## O adsorbed on monolayer Ni on Co/Ru(0001) under -4% strain
the mean of r2SCAN and BEEF-vdW results
adsorption energy of atomic oxygen at 1/4 monolayer coverage: -2.28 eV
ΔE_ads(O, 1/4 → 1/2 ML): -1.64 eV
differential O chemisorption energy (1/2 → 1 ML): -0.329 eV
work function at 1/4 ML relative to the clean surface: 0.84 eV
ν(O–surface) at 1/4 ML coverage: 428 cm^-1
energy of interchanging the first and second layers of the O-covered surface: -0.092 eV/atom

## O/Cu(111) (ε = +3%)
HSE06 (our DFT code) results
adsorption energy of atomic oxygen at 1/4 monolayer coverage: -1.21 eV
ΔE_ads(O, 1/4 → 1/2 ML): -0.0545 eV
differential O chemisorption energy (1/2 → 1 ML): 1.50 eV
work function at 1/4 ML relative to the clean surface: 1.22 eV

## oxygen on Pt_ML/Au(111)
r2SCAN (our DFT code, four layers) results
adsorption energy of atomic oxygen at 1/4 monolayer coverage: -1.69 eV
ΔE_ads(O, 1/4 → 1/2 ML): -1.07 eV
differential O chemisorption energy (1/2 → 1 ML): 0.342 eV
work function at 1/4 ML relative to the clean surface: -0.14 eV

## oxygen on Li_ML/Cd(0001)
PET-MAD (a learned potential) results
adsorption energy of atomic oxygen at 1/4 monolayer coverage: -5.00 eV
ΔE_ads(O, 1/4 → 1/2 ML): -5.86 eV
differential O chemisorption energy (1/2 → 1 ML): -3.42 eV
ν(O–surface) at 1/4 ML coverage: 279 cm^-1

## O on Fe–Ag–Fe(110) under +7% strain
r2SCAN (VASP) results
adsorption energy of atomic oxygen at 1/4 monolayer coverage: -4.18 eV
ΔE_ads(O, 1/4 → 1/2 ML): -3.33 eV
differential O chemisorption energy (1/2 → 1 ML): -1.54 eV
ν(O–surface) at 1/4 ML coverage: 291 cm^-1

## oxygen on the (0001) face of technetium
r2SCAN (VASP, four layers) results
adsorption energy of atomic oxygen at 1/4 monolayer coverage: -3.76 eV
ΔE_ads(O, 1/4 → 1/2 ML): -3.53 eV
differential O chemisorption energy (1/2 → 1 ML): -2.94 eV
work function at 1/4 ML relative to the clean surface: 0.29 eV
ν(O–surface) at 1/4 ML coverage: 519 cm^-1

## oxygen on Mo_ML/Tc(0001)
r2SCAN (VASP) results
adsorption energy of atomic oxygen at 1/4 monolayer coverage: -4.26 eV
ν(O–surface) at 1/4 ML coverage: 515 cm^-1

## oxygen on Pd_ML/Ir(111)
PET-MAD (a learned potential) results
adsorption energy of atomic oxygen at 1/4 monolayer coverage: -2.02 eV
ΔE_ads(O, 1/4 → 1/2 ML): -1.21 eV
differential O chemisorption energy (1/2 → 1 ML): 0.138 eV
ν(O–surface) at 1/4 ML coverage: 475 cm^-1